First-principles data

## Ti4GaGeN2 (space group P-6m2)
PBEsol results
K$_{0}$: 178 GPa

## LiSnNO (space group R3m)
SevenNet-l3i5 (machine-learned potential) results
K$_{0}$: 73 GPa

## BeZnS2 (space group Pmc21)
PBEsol results
K$_{0}$: 87 GPa

## Pb4GeSn3 (space group P2)
HSE06 results
K$_{0}$: 37 GPa